According to ωB97X-D3(BJ), gaseous CaH2⁻ (doublet, anion of: calcium dihydride) has a centre-to-ligand Ca–H distance of 2.100 Å and a H–Ca–H angle of 119 degrees.

According to ωB97X-D3(BJ), gaseous CaH⁻ (singlet, anion of: calcium monohydride) has a Ca–H distance of 2.106 Å.